Relaxed structures from a DFT study of Mo on Si's site at the 90° Shockley partial in Si (Fd-3m)

They can include metastable forms and reference structures, such as a clean host or a free molecule. Learned potentials proposed many of the starting structures, and made any amorphous part.

The defect in the dipole's cell (MoSi575), relaxed in r2SCAN:
576
Lattice="18.8433 -18.9121 -0.0004 21.0148 18.9121 -0.0003 0 0 15.3992" pbc="T T T"
Si 16.439 -12.999 0.035
Si 23.078 -12.993 0.043
Si 18.657 -12.209 0.033
Si 25.252 -12.16 0.038
Si 11.926 -9.85 0.025
Si 7.475 -6.651 0.046
Si 9.706 -5.784 0.042
Si 30.71 5.786 0.03
Si 32.939 6.66 0.037
Si 26.256 9.058 0
Si 28.494 9.862 0.027
Si 15.16 12.172 0.024
Si 21.751 12.21 0.031
Si 17.334 12.998 0.029
Si 23.966 12.999 0.041
Si 20.997 -16.153 0.092
Si 16.522 -15.363 0.07
Si 9.696 -3.368 0.064
Si 31.772 -2.83 0.07
Si 5.061 -2.747 0.101
Si 37.844 -0.402 0.122
Si 35.521 0.371 0.124
Si 35.317 2.743 0.07
Si 8.646 2.896 0.127
Si 30.702 3.351 0.056
Si 4.332 3.567 0.096
Si 17.229 15.351 0.074
Si 23.865 15.358 0.081
Si 19.402 16.164 0.074
Si 2.466 0.402 0.178
Si 4.727 -0.392 0.253
Si 9.091 0.618 0.53
Si 31.083 -0.641 0.693
Si 11.363 0.627 1.424
Si 28.904 -0.676 1.611
Si 15.753 -0.396 1.696
Si 26.388 -3.632 1.837
Si 13.152 -3.472 1.823
Si 19.905 -3.543 1.837
Si 28.589 -2.968 1.828
Si 15.455 -2.741 1.822
Si 22.142 -2.738 1.834
Si 22.407 -0.387 1.787
Si 18.018 0.391 1.763
Si 24.659 0.409 1.754
Si 18.291 2.74 1.82
Si 24.963 2.754 1.848
Si 11.776 2.909 1.786
Si 20.527 3.546 1.837
Si 13.992 3.593 1.806
Si 14.053 5.931 1.845
Si 21.936 -9.856 1.919
Si 15.292 -9.839 1.923
Si 28.52 -9.799 1.871
Si 17.524 -9.056 1.915
Si 24.131 -9.055 1.913
Si 30.739 -6.793 1.873
Si 17.561 -6.692 1.876
Si 24.147 -6.716 1.878
Si 26.348 -5.959 1.861
Si 32.906 -5.957 1.946
Si 13.087 -5.853 1.876
Si 19.795 -5.902 1.872
Si 27.256 3.498 1.864
Si 20.634 5.905 1.87
Si 27.332 5.873 1.896
Si 16.259 6.7 1.866
Si 22.867 6.698 1.881
Si 9.684 6.797 1.863
Si 16.279 9.045 1.9
Si 22.899 9.061 1.915
Si 11.905 9.803 1.872
Si 18.476 9.85 1.912
Si 25.13 9.848 1.928
Si 18.437 12.205 1.947
Si 17.67 -16.148 2
Si 19.872 -15.357 2.005
Si 13.083 -13.017 1.967
Si 19.773 -13.002 1.963
Si 15.311 -12.211 1.957
Si 21.972 -12.208 1.96
Si 10.813 -9.023 1.952
Si 10.828 -6.618 1.955
Si 6.317 -5.883 1.975
Si 32.846 -3.614 1.996
Si 6.243 -3.511 2.011
Si 34.982 -2.753 2.01
Si 8.465 -2.647 2.024
Si 38.947 0.4 2.05
Si 31.944 2.669 2.021
Si 5.434 2.769 2.03
Si 34.167 3.522 1.998
Si 7.564 3.659 2.038
Si 7.505 5.991 1.969
Si 29.594 6.626 1.95
Si 29.609 9.034 1.951
Si 25.106 12.219 1.96
Si 20.632 13.004 1.957
Si 20.522 15.362 1.995
Si 22.72 16.153 2.007
Si 1.365 -0.403 2.075
Si 34.575 -0.411 2.148
Si 5.803 0.423 2.197
Si 8.083 -0.31 2.387
Si 32.301 0.337 2.397
Si 12.381 -0.304 3.421
Si 27.987 0.314 3.556
Si 14.679 0.404 3.599
Si 12.029 -2.645 3.74
Si 19.087 -0.401 3.702
Si 25.715 -0.403 3.663
Si 21.34 0.407 3.718
Si 15.001 2.748 3.724
Si 17.225 3.533 3.749
Si 10.771 3.756 3.736
Si 18.635 -9.844 3.846
Si 25.222 -9.831 3.842
Si 20.85 -9.052 3.84
Si 27.419 -9.058 3.8
Si 14.168 -9.046 3.844
Si 14.2 -6.665 3.806
Si 20.882 -6.694 3.804
Si 27.421 -6.74 3.788
Si 29.641 -6.065 3.789
Si 16.455 -5.901 3.797
Si 23.095 -5.893 3.799
Si 29.639 -3.763 3.765
Si 16.557 -3.539 3.755
Si 23.194 -3.537 3.769
Si 18.82 -2.752 3.759
Si 25.412 -2.752 3.755
Si 28.386 2.661 3.772
Si 21.608 2.759 3.765
Si 23.866 3.551 3.776
Si 17.327 5.889 3.784
Si 23.97 5.913 3.807
Si 10.778 6.061 3.776
Si 12.998 6.735 3.776
Si 19.542 6.693 3.798
Si 26.222 6.685 3.823
Si 13.002 9.054 3.797
Si 19.573 9.052 3.831
Si 15.195 9.839 3.825
Si 21.786 9.848 3.843
Si 20.996 -16.153 3.936
Si 16.546 -15.349 3.924
Si 16.45 -12.989 3.887
Si 23.076 -12.995 3.891
Si 18.665 -12.204 3.883
Si 25.25 -12.164 3.888
Si 11.929 -9.846 3.875
Si 7.475 -6.651 3.894
Si 9.706 -5.783 3.892
Si 9.697 -3.367 3.913
Si 31.763 -2.876 3.945
Si 5.062 -2.745 3.944
Si 35.348 2.761 3.934
Si 30.72 3.386 3.916
Si 4.331 3.565 3.943
Si 30.712 5.802 3.891
Si 32.945 6.666 3.889
Si 26.253 9.064 3.853
Si 28.494 9.862 3.876
Si 15.163 12.177 3.862
Si 21.753 12.209 3.875
Si 17.339 13 3.877
Si 23.967 12.999 3.888
Si 17.24 15.353 3.923
Si 23.867 15.36 3.925
Si 19.414 16.162 3.93
Si 37.924 -0.394 4.007
Si 2.461 0.401 4.005
Si 35.662 0.403 4.047
Si 8.644 2.896 3.976
Si 4.724 -0.391 4.087
Si 31.31 -0.605 4.389
Si 9.088 0.618 4.379
Si 11.36 0.627 5.273
Si 29.068 -0.619 5.366
Si 15.756 -0.396 5.552
Si 22.416 -0.387 5.643
Si 18.023 0.392 5.626
Si 24.673 0.405 5.61
Si 11.775 2.909 5.635
Si 28.519 -9.804 5.722
Si 30.739 -6.797 5.72
Si 17.561 -6.69 5.728
Si 24.164 -6.697 5.728
Si 13.088 -5.85 5.727
Si 19.794 -5.901 5.725
Si 26.37 -5.93 5.709
Si 26.432 -3.592 5.682
Si 13.154 -3.47 5.674
Si 19.903 -3.542 5.691
Si 28.646 -2.907 5.667
Si 15.457 -2.74 5.675
Si 22.137 -2.737 5.691
Si 18.29 2.742 5.675
Si 24.974 2.752 5.694
Si 20.526 3.545 5.694
Si 27.273 3.49 5.704
Si 13.991 3.593 5.657
Si 14.052 5.932 5.697
Si 20.633 5.905 5.722
Si 27.337 5.87 5.742
Si 16.26 6.697 5.71
Si 22.864 6.699 5.736
Si 9.683 6.793 5.714
Si 16.283 9.04 5.741
Si 11.903 9.8 5.721
Si 13.09 -13.01 5.819
Si 19.784 -12.992 5.814
Si 15.317 -12.206 5.808
Si 21.982 -12.199 5.811
Si 15.294 -9.835 5.774
Si 21.946 -9.845 5.77
Si 17.526 -9.053 5.766
Si 10.815 -9.018 5.802
Si 24.142 -9.041 5.763
Si 10.829 -6.614 5.805
Si 32.917 -5.987 5.797
Si 6.314 -5.878 5.821
Si 32.859 -3.654 5.844
Si 7.503 5.988 5.819
Si 29.594 6.641 5.802
Si 29.608 9.045 5.803
Si 22.897 9.063 5.767
Si 18.479 9.846 5.758
Si 25.128 9.852 5.781
Si 18.445 12.2 5.791
Si 25.103 12.223 5.811
Si 20.641 12.999 5.805
Si 20.538 15.355 5.842
Si 17.693 -16.139 5.854
Si 19.889 -15.347 5.856
Si 6.24 -3.507 5.859
Si 34.988 -2.761 5.857
Si 8.463 -2.645 5.873
Si 1.416 -0.4 5.931
Si 39.032 0.415 5.907
Si 31.959 2.663 5.869
Si 5.429 2.768 5.88
Si 34.179 3.53 5.85
Si 7.56 3.657 5.888
Si 22.733 16.152 5.857
Si 34.622 -0.413 6.008
Si 5.789 0.42 6.045
Si 8.075 -0.309 6.234
Si 32.344 0.324 6.224
Si 12.376 -0.303 7.27
Si 28.084 0.319 7.371
Si 14.672 0.405 7.447
Si 25.787 -0.395 7.498
Si 27.422 -9.052 7.65
Si 27.427 -6.732 7.636
Si 29.646 -6.057 7.634
Si 16.459 -5.898 7.649
Si 23.105 -5.885 7.649
Si 29.656 -3.752 7.609
Si 16.561 -3.536 7.608
Si 23.213 -3.528 7.616
Si 18.826 -2.749 7.615
Si 25.435 -2.737 7.6
Si 12.027 -2.644 7.589
Si 19.109 -0.4 7.563
Si 21.375 0.404 7.586
Si 14.999 2.748 7.574
Si 28.407 2.668 7.618
Si 21.619 2.757 7.617
Si 17.221 3.538 7.6
Si 23.879 3.544 7.627
Si 10.77 3.755 7.586
Si 17.324 5.895 7.636
Si 10.777 6.06 7.627
Si 12.996 6.738 7.627
Si 19.54 6.695 7.649
Si 13 9.059 7.65
Si 16.46 -12.981 7.737
Si 23.079 -12.993 7.743
Si 18.674 -12.197 7.734
Si 25.252 -12.161 7.738
Si 11.932 -9.838 7.725
Si 18.642 -9.837 7.696
Si 25.225 -9.827 7.693
Si 14.172 -9.041 7.695
Si 20.856 -9.046 7.69
Si 14.203 -6.661 7.657
Si 20.891 -6.688 7.654
Si 7.471 -6.64 7.741
Si 9.705 -5.78 7.74
Si 30.72 5.816 7.736
Si 23.973 5.909 7.658
Si 26.226 6.678 7.672
Si 32.953 6.676 7.739
Si 19.572 9.052 7.681
Si 26.254 9.061 7.702
Si 15.204 9.815 7.672
Si 21.786 9.85 7.695
Si 28.488 9.877 7.72
Si 15.182 12.143 7.703
Si 21.753 12.21 7.729
Si 17.35 12.988 7.722
Si 23.967 13.001 7.741
Si 20.998 -16.152 7.793
Si 16.561 -15.341 7.774
Si 9.694 -3.365 7.762
Si 31.792 -2.904 7.785
Si 5.063 -2.746 7.799
Si 37.988 -0.394 7.836
Si 35.368 2.769 7.781
Si 8.642 2.896 7.827
Si 30.734 3.401 7.754
Si 4.333 3.567 7.797
Si 17.258 15.339 7.76
Si 23.868 15.36 7.78
Si 19.43 16.157 7.772
Si 2.469 0.403 7.877
Si 35.759 0.419 7.859
Si 4.728 -0.391 7.951
Si 31.36 -0.631 8.204
Si 9.083 0.618 8.229
Si 11.356 0.626 9.123
Si 29.144 -0.601 9.224
Si 15.75 -0.395 9.397
Si 26.45 -3.578 9.529
Si 13.151 -3.469 9.523
Si 19.921 -3.536 9.543
Si 28.664 -2.882 9.507
Si 15.453 -2.739 9.523
Si 22.164 -2.731 9.545
Si 22.488 -0.386 9.505
Si 18.014 0.395 9.467
Si 24.785 0.394 9.487
Si 18.29 2.745 9.523
Si 24.994 2.748 9.546
Si 11.773 2.907 9.485
Si 20.527 3.548 9.54
Si 13.989 3.592 9.506
Si 14.052 5.93 9.546
Si 15.301 -9.828 9.624
Si 21.949 -9.843 9.62
Si 28.519 -9.798 9.572
Si 10.815 -9.013 9.649
Si 17.533 -9.047 9.616
Si 24.145 -9.035 9.613
Si 30.736 -6.778 9.574
Si 17.569 -6.685 9.579
Si 24.173 -6.69 9.578
Si 32.936 -6.028 9.633
Si 19.805 -5.895 9.576
Si 26.379 -5.918 9.558
Si 13.087 -5.848 9.576
Si 27.288 3.479 9.557
Si 20.633 5.907 9.572
Si 27.343 5.865 9.592
Si 16.258 6.698 9.566
Si 22.866 6.699 9.584
Si 29.587 6.67 9.633
Si 9.684 6.797 9.564
Si 16.282 9.042 9.601
Si 22.898 9.063 9.617
Si 29.604 9.063 9.642
Si 11.901 9.814 9.574
Si 18.479 9.844 9.61
Si 25.129 9.85 9.63
Si 18.444 12.196 9.645
Si 17.685 -16.144 9.712
Si 19.883 -15.35 9.711
Si 13.103 -12.999 9.667
Si 19.783 -12.993 9.667
Si 15.327 -12.197 9.657
Si 21.981 -12.198 9.662
Si 10.828 -6.61 9.654
Si 6.316 -5.881 9.676
Si 32.901 -3.71 9.655
Si 6.241 -3.509 9.713
Si 35.013 -2.778 9.689
Si 8.463 -2.646 9.725
Si 31.982 2.699 9.7
Si 5.432 2.769 9.733
Si 34.199 3.543 9.7
Si 7.562 3.659 9.74
Si 7.505 5.991 9.67
Si 25.104 12.221 9.662
Si 20.638 13 9.659
Si 20.534 15.357 9.698
Si 22.729 16.153 9.712
Si 1.399 -0.4 9.799
Si 34.751 -0.414 9.795
Si 39.002 0.408 9.787
Si 5.796 0.422 9.902
Si 32.534 0.379 9.902
Si 8.078 -0.31 10.089
Si 12.375 -0.303 11.119
Si 14.671 0.405 11.296
Si 12.026 -2.644 11.44
Si 19.099 -0.399 11.395
Si 25.926 -0.404 11.394
Si 28.321 0.281 11.355
Si 21.361 0.406 11.406
Si 14.999 2.748 11.423
Si 17.222 3.538 11.45
Si 10.771 3.755 11.436
Si 18.64 -9.841 11.547
Si 25.23 -9.819 11.543
Si 14.173 -9.038 11.544
Si 20.857 -9.045 11.541
Si 27.427 -9.04 11.5
Si 14.203 -6.659 11.506
Si 20.898 -6.686 11.505
Si 27.436 -6.716 11.488
Si 29.649 -6.015 11.491
Si 16.458 -5.897 11.496
Si 23.116 -5.879 11.501
Si 29.641 -3.695 11.478
Si 16.559 -3.535 11.454
Si 23.239 -3.521 11.471
Si 18.822 -2.748 11.457
Si 25.474 -2.73 11.463
Si 28.437 2.663 11.468
Si 21.619 2.759 11.461
Si 23.882 3.545 11.47
Si 17.325 5.894 11.488
Si 23.975 5.909 11.504
Si 10.777 6.06 11.476
Si 12.997 6.736 11.475
Si 19.54 6.696 11.5
Si 26.229 6.677 11.519
Si 13 9.056 11.496
Si 19.571 9.054 11.534
Si 15.198 9.827 11.532
Si 21.786 9.849 11.545
Si 21 -16.151 11.644
Si 16.537 -15.357 11.63
Si 16.449 -12.993 11.589
Si 23.081 -12.99 11.593
Si 18.666 -12.203 11.585
Si 25.255 -12.155 11.589
Si 11.935 -9.832 11.573
Si 7.473 -6.648 11.596
Si 9.705 -5.782 11.592
Si 9.695 -3.367 11.614
Si 31.819 -2.953 11.561
Si 35.338 2.74 11.647
Si 30.715 3.473 11.561
Si 4.334 3.569 11.647
Si 30.715 5.861 11.553
Si 32.953 6.687 11.581
Si 26.256 9.059 11.551
Si 28.493 9.866 11.577
Si 15.17 12.16 11.575
Si 21.752 12.209 11.581
Si 17.345 12.983 11.574
Si 23.966 12.999 11.592
Si 17.25 15.331 11.614
Si 23.865 15.359 11.632
Si 19.418 16.158 11.63
Si 5.062 -2.746 11.651
Si 37.925 -0.399 11.721
Si 2.467 0.403 11.732
Si 8.644 2.896 11.677
Si 4.727 -0.392 11.803
Si 35.655 0.374 11.785
Si 31.819 -0.648 11.879
Si 9.086 0.618 12.08
Si 11.359 0.627 12.974
Si 15.752 -0.396 13.244
Si 22.443 -0.387 13.321
Si 18.017 0.394 13.311
Si 24.717 0.395 13.277
Si 11.775 2.908 13.335
Si 28.517 -9.803 13.42
Si 30.729 -6.792 13.416
Si 17.561 -6.693 13.426
Si 24.191 -6.673 13.429
Si 13.087 -5.851 13.426
Si 19.796 -5.901 13.421
Si 26.403 -5.887 13.413
Si 13.152 -3.471 13.373
Si 19.909 -3.541 13.384
Si 26.51 -3.536 13.394
Si 28.735 -2.785 13.417
Si 15.454 -2.74 13.372
Si 22.148 -2.735 13.381
Si 29.43 -0.492 13.352
Si 18.291 2.743 13.371
Si 24.989 2.745 13.388
Si 20.528 3.547 13.386
Si 27.29 3.475 13.399
Si 13.99 3.593 13.355
Si 14.052 5.932 13.395
Si 20.634 5.907 13.42
Si 27.343 5.859 13.438
Si 16.258 6.7 13.417
Si 22.866 6.699 13.432
Si 9.682 6.794 13.412
Si 11.899 9.804 13.417
Si 13.071 -13.024 13.512
Si 19.783 -12.992 13.516
Si 15.303 -12.217 13.505
Si 21.982 -12.194 13.511
Si 15.289 -9.842 13.473
Si 21.954 -9.837 13.47
Si 17.522 -9.058 13.465
Si 10.814 -9.019 13.501
Si 24.153 -9.023 13.463
Si 10.828 -6.615 13.505
Si 32.904 -5.987 13.502
Si 6.316 -5.882 13.526
Si 32.852 -3.652 13.536
Si 34.99 -2.785 13.537
Si 31.867 2.664 13.468
Si 34.131 3.507 13.548
Si 7.504 5.989 13.519
Si 29.597 6.636 13.495
Si 16.28 9.044 13.455
Si 29.61 9.041 13.502
Si 22.899 9.063 13.466
Si 18.477 9.849 13.463
Si 25.13 9.849 13.479
Si 18.439 12.203 13.501
Si 25.105 12.22 13.512
Si 20.636 12.999 13.51
Si 20.527 15.354 13.55
Si 17.682 -16.145 13.559
Si 19.881 -15.349 13.559
Si 6.241 -3.511 13.563
Si 8.463 -2.646 13.575
Si 34.359 -0.498 13.608
Si 1.392 -0.403 13.649
Si 38.992 0.406 13.636
Si 5.432 2.768 13.582
Si 7.563 3.657 13.589
Si 22.723 16.151 13.563
Si 5.797 0.421 13.752
Si 8.08 -0.31 13.939
Mo 31.893 0.283 13.993
Si 12.379 -0.304 14.969
Si 27.997 0.314 15.118
Si 14.675 0.404 15.144
Si 19.096 -0.401 15.242
Si 25.724 -0.4 15.215
Si 27.423 -9.051 15.348
Si 27.429 -6.73 15.338
Si 29.65 -6.058 15.341
Si 16.455 -5.902 15.345
Si 23.099 -5.891 15.346
Si 29.66 -3.754 15.328
Si 16.558 -3.539 15.302
Si 23.206 -3.535 15.309
Si 18.822 -2.752 15.305
Si 25.426 -2.746 15.299
Si 12.028 -2.645 15.289
Si 21.356 0.406 15.251
Si 15 2.747 15.272
Si 28.369 2.658 15.349
Si 21.616 2.757 15.308
Si 17.223 3.536 15.298
Si 23.878 3.544 15.314
Si 10.772 3.756 15.286
Si 17.326 5.893 15.337
Si 10.778 6.061 15.325
Si 12.997 6.738 15.324
Si 19.541 6.695 15.349
Si 12.999 9.058 15.344
Si 18.633 -9.848 15.394
Si 25.226 -9.826 15.392
Si 20.849 -9.053 15.388
Si 14.166 -9.049 15.394
Si 14.199 -6.667 15.355
Si 20.885 -6.694 15.35
Si 23.975 5.908 15.352
Si 26.228 6.677 15.365
Si 19.571 9.054 15.383
Si 15.194 9.836 15.382
Si 21.786 9.849 15.395
